{"formula": "SrPd6Sn4", "sg": "P-6m2", "case": "(11-20) surface", "xc": "r2SCAN+rVV10", "surface energy per unit area [J/m2]": 1.2}
{"formula": "rhombohedral perovskite lanthanum aluminium oxide", "xc": "DD-RSH-CAM with spin-orbit coupling", "theoretical lowest direct band-to-band transition energy minus band gap in DD-RSH-CAM [eV]": 0.01}
{"formula": "BaTi4O9", "sg": "Pmmn", "xc": "DD-r2SCANH with spin-orbit coupling", "E_g^dir − E_g (DD-r2SCANH) [eV]": 0.25}
{"formula": "Al2SbP", "sg": "R3m", "xc": "hybrid DFT (HSE06)", "theoretical lowest direct bandgap [eV]": 1.11}
{"formula": "Cu2GaBSe4", "sg": "I-4", "case": "temperature: 300", "xc": "Boltzmann equation in the hybrid HSE06", "average κ_L at 300 K (HSE06, BTE) [W/m-K]": 4.74, "smallest eigenvalue of κ_lat (HSE06, phonon BTE, T = 300 K) [W/m-K]": 4.55, "HSE06 Boltzmann-transport lattice thermal conductivity anisotropy (highest/lowest direction) at 300 K": 1.13, "average fractional linewidth Γ/ω at T = 300 K from the HSE06 phonon BTE [%]": 2.24, "wave-like tunneling fraction of κ_L at 300 K from the Boltzmann transport equation with HSE06 [%]": 2.86}
{"formula": "Sc3AuO", "sg": "Imma", "xc": "DFT (r2SCAN)", "theoretical energy gap [eV]": 0.0}
{"formula": "GaAlO2", "sg": "Ima2", "case": "(110) slab", "xc": "DFT (r2SCAN)", "surface energy per unit area [J/m2]": 0.5}
{"formula": "Mg2CdZnSe4", "sg": "I-42m", "xc": "r2SCAN+rVV10", "bulk modulus B [GPa]": 55}
{"formula": "Zr2NiGa3", "sg": "Cm", "xc": "DFT (r2SCAN)", "ΔE_f [eV atom⁻¹]": -0.7}
{"formula": "V3N2", "sg": "R-3c", "xc": "DFT (r2SCAN)", "G-modulus [GPa]": 137, "Young's modulus [GPa]": 356}
{"formula": "Ti3B3N", "sg": "Cmcm", "xc": "DFT (r2SCAN)", "net spin moment [μB/atom]": 0.0}
{"formula": "Hf5Cu3", "sg": "P4/mmm", "xc": "DFT (r2SCAN)", "V/N [Å3/atom]": 18}